## monoclinic O$_2$Zr (space group P2$_1$/c, No. 14), Ni-for-Zr substitution (Ni$_{Zr}$), charge state -2, total spin 1, approximate point group C1
HSE results
summed spin population Σρ(Ni): 1.77 electrons
summed spin population Σρ(O): 0.22 electrons
summed spin population Σρ(Zr): 0.02 electrons